Computed values

r2SCAN gives Y2FeAgC in P4/mmm, No. 123 (remark: metallic, and in good metals electrons carry most of the heat) a Pugh's ratio B/G of 1.78, a longitudinal acoustic velocity of 5.26 km/s, a v_t of 2.98 km/s, an average speed of sound of 3.31 km/s, a Debye temperature θ_D of 371 K and a glass limit of κ_lat of 0.88 W/m-K. r2SCAN predicts that V2IrSi2 in P4/mbm, No. 127 (remark: metallic, and in good metals electrons carry most of the heat) has a Pugh's ratio B/G of 1.47, a longitudinal acoustic velocity of 6.44 km/s, a v_t of 3.85 km/s, an average speed of sound of 4.26 km/s, a Debye temperature θ_D of 529 K and a glass limit of κ_lat of 1.4 W/m-K.